Computed values

1. Ru(EtCp)2 adsorbed on Ru(10-15) precovered with 5.9 CO per nm², 1.69 nm² cell: rev-vdW-DF2 (remark: an adsorbate's ring lies on the surface, and has nearly left its metal) shortest bond from adsorbate Ru to surface Ru 2.54 Å, shortest bond from adsorbate C to surface Ru 2.08 Å, longest C-C bond length within the adsorbate 1.54 Å, longest Ru-C bond length within the adsorbate 2.32 Å, Ru-H bond length within the adsorbate 1.82 Å, C-H bond length within the adsorbate 1.17 Å